With HSE12, we obtain for AsFSr (Cmcm, no. 63) (keeping the BaAsF lattice) a calculated band gap of 0.00 eV.
Calculations on C14H16Cu2N8S4 (P-1, no. 2) (2 GPa) with PBEsol+DMFT yield a calculated band gap of 0.00 eV.
Calculations on N6Ta5V3 (C2/m, no. 12) with r²SCAN+SOC yield a calculated band gap of 0.00 eV.
Calculations on In3S6Sc (R-3, no. 148) (ε_biax = +1% in the (10-10) plane) with HSE06 yield a calculated band gap of 2.02 eV.
With HSE12s, we obtain for Ge4IrPd3 (C2/m, no. 12) a calculated band gap of 0.00 eV.
Calculations on NbS2 (R-3m, no. 166) (-3% [11-20] uniaxial strain) with PBEsol+DMFT yield a calculated band gap of 0.00 eV. In experiments on unstrained NbS2 (phase not stated), the band gap is 0 eV (a metal, no gap).
With PBEsol, we obtain for Pt3Ni (P4/mmm) (-0.8% uniaxial strain along [001]) a calculated band gap of 0.00 eV.
Calculations on Ga4SSeTe2 (Pm, no. 6) (+2% [010] uniaxial strain, lateral dimensions fixed) with HSE06+D3 yield a calculated band gap of 1.03 eV.
With HSE06, we obtain for F5GeK2NaO (I4mm, no. 107) a calculated band gap of 5.35 eV.
Calculations on GaMn2Mo (Fm-3m, no. 225) with PBEsol+DMFT yield a calculated band gap of 0.00 eV.
Calculations on S2Se2SnTi (Cm, no. 8) (-0.8% [010] uniaxial strain) with HISS yield a calculated band gap of 0.00 eV.
With HSE06, we obtain for Y2AuAg3 (P4mm) a calculated band gap of 0.00 eV.
Calculations on As2Ba2Hg (Cmc21, no. 36) (ε_biax = -0.8% in the (001) plane) with PBEsol (remark: doubtful: the gap is so narrow that the bands may be crossed or inverted) yield a calculated band gap of 0.10 eV.
Calculations on alpha-AgGaO2 (R-3m) (+1.6% uniaxial strain along [0001]) with DSH yield a calculated band gap of 2.36 eV. Measurements on unstrained AgGaO2 (α, delafossite, R-3m) find a band gap of 2.38 eV.
With MS-PBEl, we obtain for Ba2Fe2O5 (P4/mmm, no. 123) (up-up-down-down antiferromagnetic order) a calculated band gap of 0.00 eV.
With LDA, we obtain for F3LiMoNa2O3 (R3, no. 146) a calculated band gap of 3.95 eV.
Calculations on CsNa2P (R3m, no. 160) (keeping the CsNa2As lattice) with HSE06 yield a calculated band gap of 0.55 eV.
Calculations on Ag4C4N4Te3S (Pm) (+4.5% biaxial strain in the (001) plane) with GW (G0W0 from HSE06) yield a calculated band gap of 3.31 eV.
With PBEsol+DMFT, we obtain for MoNbO5 (P4/nmm, no. 129) a calculated band gap of 0.00 eV.
Calculations on HfS4Se4Ti2Zr (C2/m, no. 12) (4 GPa) with r²SCAN+D3(BJ) yield a calculated band gap of 0.00 eV.
Calculations on C16H10HgN4S4 (C2) (at 3 GPa) with TM yield a calculated band gap of 2.43 eV.
With rev-vdW-DF2, we obtain for Bi2CdCsMgNa (Pmm2, no. 25) a calculated band gap of 0.00 eV.
Calculations on AlInO3 (R3c, no. 161) (keeping the BiAlO3 lattice) with HSE06 yield a calculated band gap of 3.53 eV.
With HSE06, we obtain for Al3As2B3P4 (P3m1, no. 156) a calculated band gap of 0.86 eV.